zinc-blende GaAs (F-43m), Sb on As's site, neutral, 1e20 defects/cm³; HSE06 (partly with r2SCAN force constants) + T-matrix and Boltzmann transport (remark: the same calculation in r2SCAN missed its lab check); lattice thermal conductivity at 300 K (with only the defect's mass change): 40.3 W/(m K); lattice thermal conductivity at 300 K (with only the defect's force-constant change): 43.8 W/(m K)
4H-SiC, Co_C, 4H, C(k) site, q = +1, off-center Co (vacancy-interstitial-like), no phonon-carrier scattering, orientational average; r2SCAN + T-matrix and Boltzmann transport (remark: this method missed its lab check on dopants that give free carriers; the defect's scattering is probably a little low; rough, as it's largely extrapolated to long waves); lattice thermal conductivity at 300 K (1e21 defects/cm³): 47.4 W/(m K)
zincblende InAs (F-43m), Zn_In, -1 charge state, 1 × 10²⁰ defects per cm³, excluding phonon scattering by free carriers; PBEsol (partly with r2SCAN force constants) + T-matrix and Boltzmann transport (remark: the same calculation in r2SCAN missed its lab check on dopants that give free carriers; the change in the bonds probably reaches beyond the atoms calculated; the host's gap nearly or wholly closes in this functional); lattice thermal conductivity at 300 K (with only the defect's mass change): 18.7 W/(m K)
diamond cubic Si (Fd-3m), Mg_i, +2 charge state, excluding phonon scattering by free carriers; PBEsol (partly with r2SCAN force constants) + T-matrix and Boltzmann transport (remark: the same calculation in r2SCAN missed its lab check on dopants that give free carriers); lattice thermal conductivity at 300 K (1e17 defects/cm³): 131 W/(m K); lattice thermal conductivity at 300 K (1e18 defects/cm³): 131 W/(m K); lattice thermal conductivity at 300 K (1e19 defects/cm³): 125 W/(m K); lattice thermal conductivity at 300 K (1e20 defects/cm³): 96.0 W/(m K); lattice thermal conductivity at 300 K (1e21 defects/cm³): 49.9 W/(m K)
zincblende Ge0.5Si0.5, Mg_i, ordered model, q = +2, n_def = 1×10²⁰ cm⁻³, without phonon-carrier scattering; HSE06 (partly with r2SCAN force constants) + T-matrix and Boltzmann transport (remark: the same calculation in r2SCAN missed its lab check on dopants that give free carriers; the real, disordered material conducts heat much less well); lattice thermal conductivity at 300 K (with only the defect's force-constant change, as if it had no mass): 95.7 W/(m K)
alpha-Al2O3 (R-3c), P_Al, charge state -2, off-center P, free-carrier scattering neglected, defect concentration 1×10²⁰ cm⁻³, directionally averaged; HSE06 (partly with r2SCAN force constants) + T-matrix and Boltzmann transport (remark: the same calculation in r2SCAN missed its lab check on dopants that give free carriers); lattice thermal conductivity at 300 K (with only the defect's mass change): 37.2 W/(m K)
α-Ga2O3 (R-3c), P on Ga's site, neutral, averaged over directions; PBEsol (partly with r2SCAN force constants) + T-matrix and Boltzmann transport (remark: the same calculation in r2SCAN missed its lab check); lattice thermal conductivity at 300 K (1e17 defects/cm³): 15.2 W/(m K); lattice thermal conductivity at 300 K (1e18 defects/cm³): 15.2 W/(m K); lattice thermal conductivity at 300 K (1e19 defects/cm³): 15.0 W/(m K); lattice thermal conductivity at 300 K (1e20 defects/cm³): 13.4 W/(m K); lattice thermal conductivity at 300 K (1e21 defects/cm³): 8.44 W/(m K)
wurtzite AlN (P63mc), vacancy on N's site, charge +1, no free-carrier scattering, 1e20 defects/cm³, averaged over directions; PBEsol (partly with r2SCAN force constants) + T-matrix and Boltzmann transport (remark: the same calculation in r2SCAN missed its lab check on dopants that give free carriers; the defect's scattering is probably a little low; a lower structure may have been missed; this charge state may not be the stable one); lattice thermal conductivity at 300 K (free paths limited by boundaries to 20 nm): 28.0 W/(m K); lattice thermal conductivity at 300 K (free paths limited by boundaries to 100 nm): 57.7 W/(m K); lattice thermal conductivity at 300 K (free paths limited by boundaries to 1000 nm): 103 W/(m K)
bixbyite In2O3 (Ia-3), P on O's site, charge +1, P relaxed off the site, no free-carrier scattering, 1e20 defects/cm³; PBEsol (partly with r2SCAN force constants) + T-matrix and Boltzmann transport (remark: the same calculation in r2SCAN missed its lab check on dopants that give free carriers; the defect's scattering is probably a little low); lattice thermal conductivity at 300 K (free paths limited by boundaries to 20 nm): 3.02 W/(m K); lattice thermal conductivity at 300 K (free paths limited by boundaries to 100 nm): 4.59 W/(m K); lattice thermal conductivity at 300 K (free paths limited by boundaries to 1000 nm): 7.38 W/(m K)
wurtzite GaN (P63mc), Cr on Ga's site, charge +1, 2 unpaired electrons, no free-carrier scattering, 1e20 defects/cm³, averaged over directions; HSE06 (partly with r2SCAN force constants) + T-matrix and Boltzmann transport (remark: the same calculation in r2SCAN missed its lab check on dopants that give free carriers; the defect's scattering is probably a little low; leaves out scattering by the defect's spin or reorientation; the change in the bonds probably reaches beyond the atoms calculated; from a small supercell, whose images affect the defect strongly); lattice thermal conductivity at 300 K (with only the defect's force-constant change): 203 W/(m K)
diamond (C), La_C, +1 charge state, 1 × 10²⁰ defects per cm³, excluding phonon scattering by free carriers; HSE06 (partly with r2SCAN force constants) + T-matrix and Boltzmann transport (remark: the same calculation in r2SCAN missed its lab check on dopants that give free carriers; from a small supercell, whose images affect the defect strongly); lattice thermal conductivity at 300 K (with only the defect's mass change): 548 W/(m K); lattice thermal conductivity at 300 K (with only the defect's force-constant change): 899 W/(m K)
beta-Si3N4 (P63/m), Mg on Si's site, neutral, 2 unpaired electrons, averaged over directions; r2SCAN + T-matrix and Boltzmann transport (remark: this method missed its lab check; leaves out scattering by the defect's spin or reorientation; this method makes the pure crystal's conductivity far too high; the force constants are rough; sensitive to a small gap between the defect's levels); lattice thermal conductivity at 300 K (1e17 defects/cm³): 204 W/(m K); lattice thermal conductivity at 300 K (1e18 defects/cm³): 199 W/(m K); lattice thermal conductivity at 300 K (1e19 defects/cm³): 162 W/(m K); lattice thermal conductivity at 300 K (1e20 defects/cm³): 76.8 W/(m K)
alpha-BeO, Cr_Be, defect conc. 1E20/cm3, q = -1, 5 unpaired e⁻, directional avg., excl. free-carrier scattering; PBEsol (partly with r2SCAN force constants) + T-matrix and Boltzmann transport (remark: the same calculation in r2SCAN missed its lab check on dopants that give free carriers; leaves out scattering by the defect's spin or reorientation); lattice thermal conductivity at 300 K (with only the defect's mass change): 201 W/(m K)
ZnInGaO4 (R3m), Sn_Ga, ordered structure, charge state +1, phonon-carrier scattering neglected, defect concentration 1×10²⁰ cm⁻³, directionally averaged; r2SCAN + T-matrix and Boltzmann transport (remark: this method missed its lab check on dopants that give free carriers; the real, disordered material conducts heat much less well); lattice thermal conductivity at 300 K (with only the defect's mass change): 23.9 W/(m K)
zincblende BAs, Sn_B, +1 charge state, 1 × 10²⁰ defects per cm³, excluding phonon scattering by free carriers; r2SCAN + T-matrix and Boltzmann transport (remark: this method missed its lab check on dopants that give free carriers); lattice thermal conductivity at 300 K (with only the defect's mass change): 145 W/(m K); lattice thermal conductivity at 300 K (with only the defect's force-constant change): 191 W/(m K)
zincblende BP, Zr_B, off-centre Zr configuration with q = +1, phonon–electron scattering omitted; r2SCAN + T-matrix and Boltzmann transport (remark: this method missed its lab check on dopants that give free carriers; rough, as it's largely extrapolated to long waves); lattice thermal conductivity at 300 K (1e21 defects/cm³): 37.8 W/(m K)
rutile GeO2, S_O, neutral, defect concentration 1 × 10²⁰ cm⁻³; r2SCAN + T-matrix and Boltzmann transport (remark: this method missed its lab check); lattice thermal conductivity at 300 K (perpendicular to c): 34.2 W/(m K); lattice thermal conductivity at 300 K (along c): 57.1 W/(m K)
cubic BN, Ga_B, electrically neutral; r2SCAN + T-matrix and Boltzmann transport (remark: this method missed its lab check); lattice thermal conductivity at 300 K (1e17 defects/cm³): 810 W/(m K); lattice thermal conductivity at 300 K (1e18 defects/cm³): 781 W/(m K); lattice thermal conductivity at 300 K (1e19 defects/cm³): 649 W/(m K); lattice thermal conductivity at 300 K (1e20 defects/cm³): 349 W/(m K); lattice thermal conductivity at 300 K (1e21 defects/cm³): 109 W/(m K)
MgO (Fm-3m), Se on O's site, neutral, 1e20 defects/cm³; HSE06 (partly with r2SCAN force constants) + T-matrix and Boltzmann transport (remark: the same calculation in r2SCAN missed its lab check); lattice thermal conductivity at 300 K (free paths limited by boundaries to 20 nm): 15.0 W/(m K); lattice thermal conductivity at 300 K (free paths limited by boundaries to 100 nm): 22.3 W/(m K); lattice thermal conductivity at 300 K (free paths limited by boundaries to 1000 nm): 29.9 W/(m K)
wurtzite ZnO (P63mc), C on O's site, neutral, 2 unpaired electrons, 1e20 defects/cm³, averaged over directions; PBEsol (partly with r2SCAN force constants) + T-matrix and Boltzmann transport (remark: the same calculation in r2SCAN missed its lab check; leaves out scattering by the defect's spin or reorientation; the change in the bonds probably reaches beyond the atoms calculated; from a small supercell, whose images affect the defect strongly); lattice thermal conductivity at 300 K (free paths limited by boundaries to 20 nm): 9.46 W/(m K); lattice thermal conductivity at 300 K (free paths limited by boundaries to 100 nm): 17.6 W/(m K); lattice thermal conductivity at 300 K (free paths limited by boundaries to 1000 nm): 27.6 W/(m K)